Mo3Al (Pm-3n), stoichiometric composition by RPBE + transition-state theory with r2SCAN vibrations (remark: the same calculation in r2SCAN missed its lab check on diffusion in compounds; a lower path may exist) -> activation energy for net-transport (not tracer) diffusion of Al at 300 °C 6.65 eV, log₁₀ of the Al diffusivity for net mass transport (not the tracer diffusivity) in cm²/s at 100 °C -87.0, log₁₀ of the Al diffusivity for net mass transport (not the tracer diffusivity) in cm²/s at 300 °C -55.7, log₁₀ of the Al diffusivity for net mass transport (not the tracer diffusivity) in cm²/s at 400 °C -47.0
niobium trialuminide (Al3Nb) (I4/mmm), stoichiometric composition, Strukturbericht D0_22 by RPBE + transition-state theory with r2SCAN vibrations (remark: the same calculation in r2SCAN missed its lab check on diffusion in compounds; leaves out a mechanism that could be faster; a lower path may exist) -> activation energy for net-transport (non-tracer) diffusion of Al in the basal plane at 300 °C 2.65 eV, common logarithm of the basal-plane net-transport diffusivity (not the tracer value) of aluminum in cm²/s at 100 °C -36.8, common logarithm of the basal-plane net-transport diffusivity (not the tracer value) of aluminum in cm²/s at 300 °C -24.3, common logarithm of the basal-plane net-transport diffusivity (not the tracer value) of aluminum in cm²/s at 400 °C -20.9
Pd2Al3 (P-3m1), off-stoichiometric, +0.2 at.% Al by r2SCAN + transition-state theory with r2SCAN vibrations (remark: this method missed its lab check on diffusion in compounds; a lower path may exist) -> Ea(Al, ∥ c, 300 °C) for net transport, non-tracer 0.96 eV, log₁₀ of the c-axis Al diffusivity for net mass transport (not the tracer diffusivity) in cm²/s at 100 °C -15.3, log₁₀ of the c-axis Al diffusivity for net mass transport (not the tracer diffusivity) in cm²/s at 300 °C -10.8, log₁₀ of the c-axis Al diffusivity for net mass transport (not the tracer diffusivity) in cm²/s at 400 °C -9.5, D0 of Al for net transport (not tracer), ∥ c 0.005 cm²/s, activation volume for net-transport (non-tracer) diffusion of Al along the c axis -0.58 atomic volumes
OsAl (Pm-3m), off-stoichiometric, +0.2 at.% Al by PBEsol + transition-state theory with r2SCAN vibrations (remark: the same calculation in r2SCAN missed its lab check on diffusion in compounds; a lower path may exist) -> activation energy for net-transport (not tracer) diffusion of Al at 300 °C 3.66 eV, log₁₀ of the Al diffusivity for net mass transport (not the tracer diffusivity) in cm²/s at 100 °C -53.5, log₁₀ of the Al diffusivity for net mass transport (not the tracer diffusivity) in cm²/s at 300 °C -36.2, log₁₀ of the Al diffusivity for net mass transport (not the tracer diffusivity) in cm²/s at 400 °C -31.5
tantalum trialuminide (Al3Ta) (I4/mmm), tetragonal D0_22, Al excess of 0.2 at.% by PBEsol + transition-state theory with r2SCAN vibrations (remark: the same calculation in r2SCAN missed its lab check on diffusion in compounds; a lower path may exist) -> Ea(Al, ∥ c, 300 °C) for net transport, non-tracer 3.29 eV, log₁₀ of the c-axis Al diffusivity for net mass transport (not the tracer diffusivity) in cm²/s at 100 °C -44.5, log₁₀ of the c-axis Al diffusivity for net mass transport (not the tracer diffusivity) in cm²/s at 300 °C -29.0, log₁₀ of the c-axis Al diffusivity for net mass transport (not the tracer diffusivity) in cm²/s at 400 °C -24.7
scandium trialuminide (Al3Sc) (Pm-3m), off-stoichiometric, +0.2 at.% Sc by RPBE + transition-state theory with r2SCAN vibrations (remark: the same calculation in r2SCAN missed its lab check on diffusion in compounds; a lower path may exist) -> activation energy for net-transport (not tracer) diffusion of Al at 300 °C 1.60 eV, log₁₀ of the Al diffusivity for net mass transport (not the tracer diffusivity) in cm²/s at 100 °C -24.1, log₁₀ of the Al diffusivity for net mass transport (not the tracer diffusivity) in cm²/s at 300 °C -16.6, log₁₀ of the Al diffusivity for net mass transport (not the tracer diffusivity) in cm²/s at 400 °C -14.5
HfAl (Cmcm), stoichiometric composition by PBEsol + transition-state theory with r2SCAN vibrations (remark: the same calculation in r2SCAN missed its lab check on diffusion in compounds; a lower path may exist) -> Ea(Al, ∥ c, 300 °C) for net transport, non-tracer 3.11 eV, log₁₀ of the c-axis Al diffusivity for net mass transport (not the tracer diffusivity) in cm²/s at 100 °C -43.0, log₁₀ of the c-axis Al diffusivity for net mass transport (not the tracer diffusivity) in cm²/s at 300 °C -28.3, log₁₀ of the c-axis Al diffusivity for net mass transport (not the tracer diffusivity) in cm²/s at 400 °C -24.3
zirconium trialuminide (Al3Zr) (I4/mmm), tI16 (D0_23) structure, exact stoichiometry by r2SCAN + transition-state theory with r2SCAN vibrations (remark: this method missed its lab check on diffusion in compounds; a lower path may exist) -> Ea(Al, ∥ c, 300 °C) for net transport, non-tracer 2.74 eV, log₁₀ of the c-axis Al diffusivity for net mass transport (not the tracer diffusivity) in cm²/s at 100 °C -38.5, log₁₀ of the c-axis Al diffusivity for net mass transport (not the tracer diffusivity) in cm²/s at 300 °C -25.6, log₁₀ of the c-axis Al diffusivity for net mass transport (not the tracer diffusivity) in cm²/s at 400 °C -22.0, D0 of Al for net transport (not tracer), ∥ c 0.04 cm²/s, activation volume for net-transport (non-tracer) diffusion of Al along the c axis 1.04 atomic volumes